Simulation summary

According to LDA, SrCaO₂ in I4₁/amd, no. 141 (uniaxial strain ∥ [110]: -1.5%) has a calculated electronic band gap of 3.3 eV.
According to PBEsol, In₂GaAl₃As₆ in P-4m2, no. 115 has a lowest Γ-point phonon frequency excluding acoustic modes (imaginary reported as negative) of 44.20 cm-1, a κl,avg (300 K) of 16.50 W/(m K), a phonon thermal conductivity perpendicular to the c-axis at 300 K of 19.32 W/(m K), a phonon thermal conductivity along the c-axis at 300 K of 10.86 W/(m K) and a lattice thermal conductivity (κxx + κyy + κzz)/3 at 300 K with one isotope per element of 16.57 W/(m K).